Calculated properties

DFT (r2SCAN) predicts that interstitial H in amorphous In-Ge oxide (In:Ge = 5:1) (mean over O sites bonded to 1 In + 2 Ge) (remark: a learned potential made the glass; not checked against measurements) has an energy referenced to the average over O sites, charge +1 of 0.50 eV.
DFT (r2SCAN) gives H interstitial in 3:1:2 (In:Al:Zn) amorphous In-Al-Zn oxide (mean of O bonded to 3 In and 1 Zn) (remark: a learned potential made the glass; not checked against measurements) an energy referenced to the average over O sites, charge +1 of -0.03 eV.
DFT (r2SCAN) gives H interstitial in 3:1:2 (In:Si:Zn) amorphous In-Si-Zn oxide (averaged over O sites coordinated by 3 In) (remark: a learned potential made the glass; not checked against measurements) an energy referenced to the average over O sites, charge +1 of -0.31 eV.
DFT (r2SCAN) gives interstitial H in amorphous Sn-Zn-O with an Sn/Zn atomic ratio of 1/2 (mean of O bonded to 1 Sn and 2 Zn) (remark: a learned potential made the glass; not checked against measurements) an energy referenced to the average over O sites, charge +1 of -0.23 eV.